{"formula": "orthorhombic MgB₂C₂", "sg": "Pnnm", "xc": "PBEsol", "calculated bandgap [eV]": 1.20}
{"formula": "rhombohedral MnHgTe₂", "sg": "R3̄m", "case": "In_Hg, 1 in 7", "xc": "PBEsol", "energy of substitution [eV]": -0.11}
{"formula": "cubic TaB", "sg": "Fm3̄m", "xc": "LAK", "calculated bandgap [eV]": 0.00, "experiment": "TaB (Cmcm): band gap 0 eV (a metal, no gap)"}
{"formula": "MoNi2Si3", "sg": "R3m", "case": "(11-20) surface, 5.6 Å film", "xc": "PBEsol", "E_surf [J/m^2]": 2.06}